| crystal | space group | case | method | remark | result |
|---|---|---|---|---|---|
| Au5SiSb | P4/mmm | - | WC | doubtful | density of states within about 0.4 eV of the Fermi level 0.282 states/eV per atom |
| MgLa2FeS6 | R-3 | - | HSE06 hybrid DFT | - | net magnetic moment 0.20 μB per atom |
| Mg2CdHg4Te7 | Cm | - | r2SCAN meta-GGA | - | lattice constant a 8.025 Å; lattice constant b 4.633 Å; lattice constant c 26.47 Å |
| ordered W₀.₅Mo₀.₅O₃ | Pm | - | HSE06 hybrid DFT | doubtful | mean electron effective mass 0.75 electron masses |
| MgAg₂GeS₄ | Pmn2₁ | Si dopant on a Ge site, 1 in every 4 substituted | r2SCAN0 | - | theoretical widest gap near the Fermi level 3.392 eV; theoretical gap between filled and empty levels 3.392 eV |
| SrAgVTe₃ | P2₁/m | - | PET-OMat-S (machine-learned potential) | - | formation energy -0.68 eV per atom |
| U₂Fe₂Sn | P4/mbm | (1 0 0) surface plane, 10.8 Å thin film | DFT-LDA | - | work function 3.71 eV |
| Y2MnS4 | Cmc21 | - | r2SCAN meta-GGA | not the ground state | lattice constant a 3.788 Å; lattice constant b 12.41 Å; lattice constant c 12.84 Å |
| CsAuTeSe₂ | C2/c | (0 0 1) surface plane, 3.6 Å thin film | r2SCAN meta-GGA | - | surface energy 0.12 J/m² |
| MoRhP | Pnma | neutral P-on-Rh antisite defect, pure-element reservoirs, 24-atom supercell | r2SCAN+SOC | doubtful: it includes the strain energy of another functional's geometry | formation energy 3.57 eV |
| RuRh2Co2Al5 | Cm | (010) surface, 6.2 Å film | HSE06 hybrid DFT | - | density of states within about 0.2 eV of the Fermi level 0.304 states/eV per atom |
| SrCuSi₃ | I4mm | - | vdW-DF2 | - | density of states within about 0.4 eV of the Fermi level 0.258 states/eV per atom |
| WVO₄ | Pmn2₁ | (0 1 0) surface plane, 9.4 Å thin film | DFT (PBEsol) | - | work function 5.84 eV |
| BaHg2 | Imma | (110) surface, 4.3 Å film | DFT (PBEsol) | - | surface energy 0.57 J/m² |
| ordered LaPtSb₀.₅P₀.₅ | P3m1 | (112̄0) surface plane, 6.6 Å thin film | SOGGA | - | ionization potential 3.75 eV |
| Hf4AuS8 | F-43m | (001) surface, 15.6 Å film | WC | doubtful: it includes the strain energy of another functional's geometry | surface energy 0.48 J/m² |